formula & space group & system & method & remark & surface formation energy [J/m^2] & measured \\
\hline
HfTiSi2 & Pmn21 & (100) surface, 5.5 Å film & SevenNet-l3i5 (machine-learned potential) & - & 1.9 & - \\
ordered Sc$_{0.5}$Ga$_{0.5}$N(11$\bar{2}$0) surface & P3m1 & 6.8 Å thick film & PET-OMAD-S (machine-learned potential) & - & 1.4 & - \\
ilmenite-type TaLiO$_{3}$(0001) surface & - & 14.5 Å thick film & SevenNet-0 (machine-learned potential) & - & 0.3 & - \\
Al$_{2}$CO(11$\bar{2}$0) surface & R3m & 9.7 Å thick film & SevenNet-l3i5 (machine-learned potential) & - & 1.3 & - \\
AlZnSc$_{2}$(110) surface & Fm$\bar{3}$m & 9.4 Å thick film & DFT-PBEsol & - & 1.5 & - \\
CrPbO$_{4}$(010) surface & Cmmm & 10.1 Å thick film & PET-OMat-S (machine-learned potential) & - & 0.5 & - \\
TaBiTe$_{4}$(100) surface & Pmn2$_{1}$ & 3.9 Å thick film & DFT-PBEsol & - & 0.2 & - \\
alpha-GaN(10$\bar{1}$0) surface & - & 5.5 Å thick film & r2SCAN+rVV10 & doubtful: it includes the strain energy of another functional's geometry & 1.9 & - \\
SnSi2C3 & Imm2 & (100) surface, 4.9 Å film & DFT-PBE & - & 2.4 & - \\
YMnSi & P4/nmm & (100) surface, 5.8 Å film & PET-OMat-S (machine-learned potential) & - & 1.5 & - \\
Ga$_{2}$InSb$_{3}$(010) surface & Imm2 & 20.2 Å thick film & DFT-PBE & - & 0.4 & - \\
Sn$_{2}$Ga$_{2}$Ni$_{3}$(001) surface & C2/m & 4.9 Å thick film & DFT-PBE & - & 0.8 & - \\
cubic AlAs(110) surface & - & 14.2 Å thick film & DFT-PBE & - & 0.7 & - \\
Cu(110) surface & Fm$\bar{3}$m & 3.8 Å thick film & AM05 & doubtful: it includes the strain energy of another functional's geometry & 1.9 & Cu (Fm-3m): mean surface energy 1.65 J/m² \\
Co3Si & P63/mmc & (0001) surface, 5.9 Å film & MACE-MPA-0 (machine-learned potential) & - & 2.1 & - \\
zircon (ZrSiO$_{4}$) & - & (110) surface plane, 9.4 Å thick film & LAK & doubtful: it includes the strain energy of another functional's geometry & 1.5 & - \\
Sr2MgB2O6 & C2/m & (100) surface, 8.0 Å film & r2SCAN+rVV10 & doubtful: it includes the strain energy of another functional's geometry & 1.2 & - \\
SnO$_{2}$(0001) surface & P3$_{2}$21 & 12.8 Å thick film & DFT-PBE & - & 0.3 & - \\
BiNaSSe(11$\bar{2}$0) surface & R3m & 8.2 Å thick film & PET-OMat-S (machine-learned potential) & - & 0.3 & - \\
NbTa$_{2}$Ge$_{6}$(001) surface & C222 & 6.8 Å thick film & DFT-PBE & - & 1.8 & - \\
ordered AlP$_{0.5}$Sb$_{0.5}$(010) surface & Cm & 4.1 Å thick film & DFT (LDA) & doubtful: it includes the strain energy of another functional's geometry & 0.7 & - \\
Hf2Zr3N5 & C2/m & (100) surface, 4.6 Å film & MACE-MPA-0 (machine-learned potential) & - & 2.5 & - \\
Al$_{2}$Ti(001) surface & I4$_{1}$/amd & 18.1 Å thick film & DFT (LDA) & doubtful: it includes the strain energy of another functional's geometry & 1.8 & - \\
TaTiSi$_{4}$(010) surface & Amm2 & 5.3 Å thick film & r2SCAN+SOC & doubtful: it includes the strain energy of another functional's geometry & 2.0 & - \\
Y2CdZrO6 & P21/c & (001) surface, 5.8 Å film & MACE-MPA-0 (machine-learned potential) & - & 1.0 & - \\
Ni$_{2}$Pt(001) surface & Immm & 11.6 Å thick film & DFT-PBEsol & - & 2.4 & - \\
NiCoB$_{2}$(010) surface & Pmc2$_{1}$ & 11.7 Å thick film & DFT (LDA) & doubtful: it includes the strain energy of another functional's geometry & 2.9 & - \\
monoclinic In$_{2}$Ge$_{2}$O$_{7}$(110) surface & - & 10.5 Å thick film & DFT-PBE & doubtful: it includes the strain energy of another functional's geometry & 0.8 & - \\
CuPt-ordered InGaP2 & R3m & (11-20) surface, 8.0 Å film & PET-OMat-S (machine-learned potential) & - & 0.6 & - \\
Zr$_{2}$CN(11$\bar{2}$0) surface & R$\bar{3}$m & 4.9 Å thick film & DFT-PBEsol & - & 3.3 & - \\
B2 NiAl & Pm-3m & (110) surface, 4.0 Å film & DFT-PBEsol & - & 1.9 & - \\
Mo$_{3}$TiCN(100) surface & Imm2 & 4.3 Å thick film & PET-OMAD-S (machine-learned potential) & - & 2.2 & - \\